## β-Ga2O3 (C2/m), +1.5% biaxial strain in the (010) plane
GFN1-xTB (tight binding) results
strain energy E<sub>s</sub>: 3.723 meV/atom
mean biaxial stress (tension positive): 3.468 GPa